Simulation summary

## clean Ta(110), reaction CCTBA → CO* + C11H10Co2O5* (dissociative adsorption), 1.23 nm² simulation cell
r²SCAN+rVV10 results
remark: not checked against measurements
adsorption energy before reaction (negative if bound): -10.34 eV
reaction energy (from the separated reactants to the product): -10.35 eV

## Al0.67Sc0.33N in the NaCl (B1) structure containing 8.33% magnesium and 8.33% silicon on the metal sites, fully relaxed, single Al24Sc16Si4Mg4N48 SQS
HSE06 on r²SCAN+rVV10 geometries results
remark: this method missed its lab check
theoretical band gap (counting any defect levels): 2.49 eV

## HfO2 (space group No. 29), zirconium-tantalum pair (Zr_Hf–Ta_Hf), charge 0, spin 1/2, about C1 symmetry, nucleus: Zr with 7 O at 2.04 to 2.28 Å, part of the defect, 3.77 Å from the atom with the most spin
PBEsol on HSE06 geometries results
remark: the electron may be partly the host's own
net spin on the atom (in its Voronoi cell): 0.052 electrons

## first intermediate in the aqueous cleavage of the Mo-O bond of MoO2(OH)-OMoO2OH (a cluster model of MoO3) by oxalic acid, 3 further explicit waters, etchant at 1 mol/L, a path on which the metal first binds the new group; at this point: with the bond whole and a new group other than water on the metal
B3LYP-D4/C-PCM results
Mo-O distance (bond to the leaving group): 1.906 Å

## Al-doped polar orthorhombic Hf0.25Zr0.75O2 (Pca2₁) with Al on 6.25% of cation sites and charge-compensating vacancies on 1.56% of O sites, fully relaxed (zero stress), one Zr23Hf7Al2O63 SQS realization, single ferroelectric domain, Voigt axes 1 ∥ long lattice vector and 3 ∥ P counted from fluorite
LDA results
remark: not checked against measurements; functionals disagree widely
piezoelectric constant d33: -3.7 pm/V
piezoelectric constant d33,f of a clamped film (along c): -5.53 pm/V

## α-Al2O3, hafnium-calcium pair (Hf_Al–Ca_Al), charge +1, spin 1/2, about C1 symmetry, nucleus: O with 4 Al at 1.87 to 2.18 Å and 1 O at 2.12 Å, with the most spin
HSE06 results
principal ¹⁷O hyperfine value (smallest in size): 19.5 MHz
principal ¹⁷O hyperfine value (middle in size): 19.7 MHz
principal ¹⁷O hyperfine value (largest in size): -220 MHz
core-polarization part of the isotropic ¹⁷O hyperfine coupling: 67.2 MHz

## gaseous GeClBr2, name: dibromochlorogermyl radical
G0W0@ωB97X-D3(BJ)//ωB97X-D3(BJ) results
remark: not checked against measurements
binding energy of occupied level 1 (counted from the highest, with levels of like energy grouped): 9.4 eV
binding energy of occupied level 2 (counted from the highest, with levels of like energy grouped): 11.1 eV
binding energy of occupied level 3 (counted from the highest, with levels of like energy grouped): 11.4 eV
binding energy of occupied level 4 (counted from the highest, with levels of like energy grouped): 11.6 eV
binding energy of occupied level 5 (counted from the highest, with levels of like energy grouped): 11.9 eV
binding energy of occupied level 6 (counted from the highest, with levels of like energy grouped): 11.9 eV

## Si-Si bond oxidation by H2O2 in water (silicon cluster model Si(SiH3)F2-SiH3), no further explicit waters, etchant at 1 mol/L, one-step oxidation
ωB97M-V/SMD//B3LYP-D4 results
remark: this method missed its lab check; a closed shell was kept, though an open one is lower; probably too high, as this functional overestimates saddles with a long O-O bond
electronic energy of the transition state relative to the separated reactants (2 Si-O bonds form, Si-Si breaks, O-O breaks and H transfer): 95.3 kJ/mol

## beta-Si3N4 (space group P63/m), B on Si's site next to O on N's site, on the N site with 3 Si neighbours at a mean 1.74 Å, net spin 1 μB at charge -1 and 0 μB at charge -2, in a metastable form at charge -2
HSE06 results
remark: one charge is never the lowest (negative U); the pair isn't bound at some charges; such values missed their lab check
relaxation energy (charge -1, from the geometry of charge -2): 1.85 eV
Huang Rhys factor (charge -1, from the geometry of charge -2): 34
effective phonon energy (charge -1, along the -1/-2 configuration coordinate): 50 meV
relaxation energy (charge -2, from the geometry of charge -1): 1.30 eV
Huang Rhys factor (charge -2, from the geometry of charge -1): 21
effective phonon energy (charge -2, along the -1/-2 configuration coordinate): 57 meV

## N diffusion along the coincidence interface of Ir(111) with N-terminated WC-type TaN(0001), 16:13 lattice match, 13.9° rotation, strains of 2.7% and 2.7% in TaN
r²SCAN results
remark: this method missed its lab check; an idealized interface; some host atoms leave their sites in the lowest form
energy of the interstitial N above the most stable state of N there: 0.00 eV

## TiSi2(C54)(001), rearranged from the bare surface, at 7.7 adsorbed S per nm², reaction H2S(g) → S(surface) + H2(g), in-plane supercell area: 1.57 nm2
RPBE//r²SCAN+rVV10 results
remark: not checked against measurements; a rebuilt layer, which a real surface needn't reach
mean reaction energy (from zero up to this coverage): -1.22 eV

## TiO2 (anatase, 16 f.u.) with Ti partially replaced by 1 La and 1 V, minimum-energy configuration among those examined, symmetry P1, at zero applied stress, ideal anatase axes ordered a ≤ b
PBEsol results
remark: not checked against measurements
lattice constant a: 3.779 Å
lattice constant b: 3.780 Å
lattice constant c: 9.890 Å
volume per formula unit: 35.32 Å³
largest deviation of a cell angle from 90°: 0.6 degrees

## 4H-SiC, hydrogen-vacancy pair (H_i–V_Si), Si(h) site, total magnetization 1 μ_B (q = 0) and 2 μ_B (q = -1)
HISS results
remark: may be a broken-symmetry spin state; the spin is unsure; such values missed their lab check
vertical emission energy if radiative (electron capture at charge 0): 1.41 eV
vertical photoionization energy (electron release from charge -1): 2.14 eV
vertical emission energy if radiative (hole capture at charge -1): 1.54 eV
vertical photoionization energy (hole release from charge 0): 2.27 eV

## oxygen vacancy near the SiO2/GaN(1-100) interface, a-SiO2 side, 2.3 Å from interface 1, site with 2 Si nearest neighbors
HSE06 results
remark: one site in one model; a metastable level; this method missed its lab check
vertical level above valence band of GaN (charge +2 to +1): 3.53 eV
relaxation energy after the vertical transition (charge +2 to +1): 1.63 eV
vertical level above valence band of GaN (charge +1 to +2): 0.39 eV
relaxation energy after the vertical transition (charge +1 to +2): 1.51 eV
mass-weighted displacement ΔQ between the charge states (+2/+1): 2.6 amu^½ Å

## the reaction Ru(acac)3(g) + BH3(g) → Ru(s) + BH2OC(CH3)(CHC(CH3)(O))(g) + 1/5 CHCCHCO(g) + 2.433 CH3CHCH2(g) + 19/10 CO2(g), acac: acetylacetonate
r²SCAN+rVV10//rev-vdW-DF2 results
remark: this method missed its lab check, putting depositions too far uphill
electronic reaction energy: -0.64 eV
reaction free energy with each gas at 1 bar (200 °C): -3.56 eV
reaction free energy with each gas at 1 bar (300 °C): -4.14 eV
reaction free energy with each gas at 1 bar (400 °C): -4.71 eV

## bixbyite In2O3 (space group No. 206), sodium-on-indium substitution, In site surrounded by 6 O atoms averaging 2.19 Å away, m_tot(q = +1) = 1 μB, m_tot(q = 0) = 0 μB
HISS + one-dimensional multiphonon theory with HSE06 coupling results
remark: the same atoms are lower as another defect; the carrier changes its orbital on the way; the host also self-traps holes; from an extrapolated curve; near or past the s-wave limit, so it only shows fast capture; such values missed their lab check badly, and real capture can be far faster
direct multiphonon capture cross-section at 300 K (hole capture at charge 0): 7.2e-15 cm²

## HfZrO4 (space group Pc), N on O's site next to Sc on Hf's site, polar orthorhombic phase, Hf and Zr in alternate (001) planes, charge +1, spin 1/2, on the O site with 2 Hf and 1 Zr at a mean 2.11 Å, about C1 symmetry, nucleus: Zr with 6 O at 2.04 to 2.24 Å and 1 N at 2.21 Å, 2.21 Å from the atom with the most spin
HSE06 results
quadrupole coupling eQVzz/h of ⁹¹Zr: 25.7 MHz
field-gradient asymmetry η: 0.58
net spin on the atom (in its Voronoi cell): -0.009 electrons
net s spin on the atom (in its PAW sphere): -0.002 electrons
net d spin on the atom (in its PAW sphere): -0.008 electrons

## amorphous In-Ga-Zn oxide (In:Ga:Zn = 1:3:6), O atom (bonded to 1 Ga and 3 Zn; 2.96 Å from the defect) at an O vacancy with one H 3.6 Å away (charge -1; as H on metal; the missing O was bonded to 4 Zn; the metals nearest to the vacant site are Zn at 1.6 Å, In at 1.6 Å, Zn at 1.9 Å, Zn at 3.3 Å and Zn at 3.5 Å)
r²SCAN results
remark: such values missed their lab check; a learned potential made the glass; metals trap two of the electrons, and in HSE06 such forms are almost never as stable as charge +1; the sign means little, as η is near 1
quadrupole coupling C_Q of ¹⁷O: -2.02 MHz
field-gradient asymmetry η: 0.99

## (101)-oriented alpha-cristobalite SiO2 with 4.9 Q3 Si-OH surface sites per nm², band of the N-C stretch of CH3 bonded to N (mixed with the N-C stretch of CH2 bonded to C and N; the higher in wavenumber of 2 such; one mode per cell) at the reacting site after the step O-H* + Hf(NEtMe)4 → O-Hf(NEtMe)3* + HNEtMe, slab model with a cell area of 1.6 nm²
rev-vdW-DF2 results
remark: such values missed their lab check in r2SCAN+rVV10; the product may have lower forms
harmonic wavenumber: 1123 cm-1

## amorphous SiOₓ with x = 1.5 (modelled as Si44O66), reaction Si-O + NH3 → Si-NH2 + H-O of one molecule with one Si-O bond, at one 1.63 Å bond picked for a low product, with the attacked Si bonded to 4 O, and the leaving O to 2 Si at an angle of 153° to the bond
r²SCAN+rVV10 results
remark: the glass is a bond-switching model
zero-point correction to the energy of the molecule beside the bond before it reacts (relative to the free gas and the empty glass): 0.10 eV
zero-point correction to the transition-state energy (relative to the free gas and the empty glass): 0.06 eV
zero-point correction to the reaction energy (from the free gas and the empty glass): 0.09 eV

## exchange reaction Ti(CH3)I3(g) + Al(CH3)3(g) → Ti(CH3)2I2(g) + Al(CH3)2I(g)
transition-state theory with Eckart tunneling on ωB97M-V//ωB97X-D3(BJ) results
remark: not checked against measurements; a lower saddle may exist; overstated, as the saddle lies below the reactants
log10 of the reaction probability per collision (100 °C, high-pressure limit): -5.3
log10 of the reaction probability per collision (200 °C, high-pressure limit): -5.4
log10 of the reaction probability per collision (300 °C, high-pressure limit): -5.4
log10 of the reaction probability per collision (400 °C, high-pressure limit): -5.4

## NiCl2 adsorbed on the N(CH3)2-precovered Si-terminated NiSi2(111) surface (3.5 N(CH3)2/nm²), periodic surface cell of 1.15 square nanometres
rev-vdW-DF2 results
remark: this method missed its lab check on clean surfaces; it may split as it lands
adsorption energy (negative if bound): -2.76 eV
change in adsorption energy from the clean surface (positive if weaker): 0.42 eV

## the gas-phase ligand exchange NbF5 + In(CH3)3 → Nb(CH3)F4 + In(CH3)2F
transition-state theory with Eckart tunneling on r²SCAN-D4//ωB97X-D3(BJ) results
remark: not checked against measurements; in ωB97M-V at 300 °C it's limited by the products' separation, so only an upper bound; overstated, as the saddle lies below the reactants
log10 of the rate constant in cm³ molecule⁻¹ s⁻¹ (100 °C, high-pressure limit): -14.9
log10 of the rate constant in cm³ molecule⁻¹ s⁻¹ (200 °C, high-pressure limit): -13.6
log10 of the rate constant in cm³ molecule⁻¹ s⁻¹ (300 °C, high-pressure limit): -12.8
log10 of the rate constant in cm³ molecule⁻¹ s⁻¹ (400 °C, high-pressure limit): -12.4

## InGaZnO4 in the amorphous state, O atom (bonded to 2 In and 1 Zn; 2.79 Å from the defect) at an O vacancy holding one H (charge -1; as H on metal; the missing O was bonded to 3 In; nearest metals In at 1.7 Å, In at 1.8 Å, In at 2.2 Å, Zn at 3.1 Å and In at 3.2 Å)
r²SCAN results
remark: not checked against measurements; a learned potential made the glass; it may ionize in a larger cell; metals trap two of the electrons, and in HSE06 such forms are almost never as stable as charge +1; without the cell's charged background, about 0.2 eV higher per unit of positive charge; with the core hole its sign may differ
initial-state O 1s binding-energy shift (relative to its element's mean in the defect-free film): -0.65 eV
initial-state O 1s binding-energy shift (relative to the same atom without the defect): 0.29 eV